Simulation summary

DFT-PBEsol predicts that Ba2Pd3O5 in Cmmm has a cell volume per atom of 15.6 Å^3/atom.
SOGGA predicts that AlCr₇ in I4/mmm has a density of states within about 0.2 eV of the Fermi energy of 0.755 states/eV per atom.
DFT-r2SCAN predicts that Ag₂Cu₇ in P3̄1m (shear strain of +1.5% between the [0001] and [11̄00] directions) (remark: doubtful) has a density of states within about 0.2 eV of the Fermi energy of 0.252 states/eV per atom.
r²SCAN+D3(BJ) gives Bi2In2Sb2Se9 in C2/m (remark: doubtful) an orientationally averaged effective hole mass (harmonic average) of 0.483 m_e.